First-principles data

formula; case; functional; remark; result
N–Si bond scission of SiN* to N* + Si* over Mo(321); -; rev-vdW-DF2; not checked against measurements; ΔrE for separately adsorbed species -0.45 eV
amorphous HfSiO4; reaction Hf-O + HCl → Hf-Cl + H-O of one molecule with one Hf-O bond, mean over 2 typical bonds; r2SCAN+rVV10; "barely checked against measurements; a learned potential made the glass; probably about 0.2 eV too low, to judge by coupled cluster on molecules; the search is unsure in glasses with a metal; many such bonds gave no path; the molecule may have easier ways to react; at some sites the attacked bond doesn't fully break"; reaction barrier measured from the free molecule and the empty glass 0.71 eV
bare Cu(111) surface; full inhibitor layer of pinacolborane (bound by HBpin → BC6H12O2* + ½ H2), lateral cell area 1.48 nm², 2.7 molecules per square nanometre; optB88-vdW//r2SCAN+rVV10; r2SCAN+rVV10 missed its lab check on layers' densities and losses; "average ΔE of reaction per molecule -0.40 eV; adsorption reaction energy of the weakest-bound molecule in the layer (negative = exothermic) -0.47 eV"
the gas-phase dissociation ZnCl(OiPr) → Zn(OiPr) + Cl; -; ωB97M-V//ωB97X-D3(BJ); not checked against measurements; D_0 4.51 eV
initially clean monoclinic HfO₂(1̄11) with 5.3 HBr per nm² adsorbed; surface area of 1.31 nm² per cell; r2SCAN+rVV10; a rebuilt layer, which a real surface needn't reach; "average Bader charge, before surface modification, on surface Hf atoms that receive 1 added Br 2.69 e; mean Bader charge of surface Hf bonded to 1 added Br, after modification 2.68 e; initial mean bond distance to back-bonded O neighbors, intact bonds, for surface Hf that takes up 1 added Br 2.133 Å; mean bond distance from surface Hf carrying 1 added Br to its back-bonded O neighbours, intact bonds, after modification 2.138 Å"
gaseous HfCl(OMe)3; -; PBE0-D3(BJ); -; "electric dipole moment 3.51 D; orbital energy of the HOMO -7.99 eV; calculated HOMO–LUMO gap 7.58 eV; ZPE 329.4 kJ/mol; standard absolute molar entropy, 298 K 497 J/(mol K); harmonic IR peak position of the most intense band 1224 cm^-1"
bare Pt(111) surface; reaction MoOF4 → MoOF3* + F*, A = 1.07 nm² per cell; RPBE//r2SCAN+rVV10; "r2SCAN+rVV10 missed its lab check on barriers; its electronic state is in doubt"; "activation barrier from the adsorbed state 1.20 eV; transition-state level, with the zero of energy at the separated reactants 1.61 eV"
gaseous Mn(EtCp)2⁻; singlet, anion of: bis(ethylcyclopentadienyl)manganese; B2GP-PLYP-D3(BJ)//ωB97X-D3(BJ); -; electronic energy of the quintet relative to the singlet 1.51 eV
bare Ru(0001); "reaction HfI4 → HfI3* + I* at a full inhibitor layer of butanal (bound by butanal → C4H7O* + ½ H2; 3.8 per nm²), 1.57 nm² cell"; rev-vdW-DF2//r2SCAN+rVV10; "not checked against measurements; the inhibitors move aside, over an unknown barrier; the top may be a constrained point on the way into the layer"; "transition-state level, with the zero of energy at the separated reactants -0.26 eV; ΔETS = ETS(with inhibitor) − ETS(without inhibitor), best site on each surface 4.68 eV"
Si(111) with one H on each top Si atom; etch step (*Si)SiHF2 → *SiF + SiHF(g) (SiHF leaving), surface area of 1.15 nm² per cell; r2SCAN+rVV10; -; ΔZPE of reaction with the products at infinite separation -0.13 eV
Si₂₇C₁₈O₄₅H₅₄ model of porous organosilicate glass (SiCOH) with two methyls for every three silicon atoms; one Xe atom; r2SCAN on r2SCAN+rVV10 geometries; "not checked against measurements; the glass is a bond-switching model"; incorporation energy at the lowest-energy site (relative to the isolated gas species, negative if bound, median of 5 supercells) -0.06 eV
a-Si:H with C_H = 10 at.% (simulation cell: H₁₂Si₁₀₈); reaction Si-H + HF → Si-F + H2 of one molecule with one Si-H bond, at one 1.49 Å bond picked for a low transition state, with the attacked Si bonded to H at 1.49, H at 1.49, Si at 2.30 and Si at 2.30 Å, and the leaving H to Si at 1.49 Å, the 2nd of 2 such; r2SCAN on r2SCAN+rVV10 geometries; "barely checked against measurements; a learned potential made the glass; other bonds change too; probably about 0.2 eV too low, to judge by coupled cluster on molecules; the highest of 2 saddles"; activation barrier ΔE‡ referenced to the molecule's most stable precursor state at the bond 1.45 eV